First-principles data

Calculations on a hydroxyl's O at interstitial H (charge -1; with two electrons trapped on metals) in low-density amorphous InGaZnO$_4$ (5.24 g/cm³) with DFT (r2SCAN) (remark: such values missed their lab check; a learned potential made the glass; some sites may ionize in a larger cell; some sites aren't minima in HSE06; most sites include a lasting rearrangement of the glass; most sites are probably less stable than at charge +1) yield a size of the quadrupole coupling C_Q of ¹⁷O (mean over the 3 sites where it's bonded to 3 In) of 5.53 MHz, a size of the quadrupole coupling C_Q of ¹⁷O (mean over the 6 sites where it's bonded to 1 In and 1 Ga) of 6.16 MHz, a size of the quadrupole coupling C_Q of ¹⁷O (mean over the 6 sites where it's bonded to 1 In and 1 Zn) of 6.51 MHz and a size of the quadrupole coupling C_Q of ¹⁷O (mean over the 3 sites where it's bonded to 1 In and 2 Zn) of 5.85 MHz.